## baddeleyite (ZrO₂), complex formed by zirconium-site strontium and oxygen-site nitrogen, charge +2, spin 1/2, on the O site with 3 Zr at a mean 2.09 Å, about C1 symmetry, nucleus: Zr with 7 O at 2.01 to 2.32 Å and 1 N at 2.63 Å, 2.63 Å from the atom with the most spin
PBEsol on HSE06 geometries results
remark: the isotropic part lacks core polarization
⁹¹Zr dipolar hyperfine term T (A∥ = a_iso + 2T): -1.21 MHz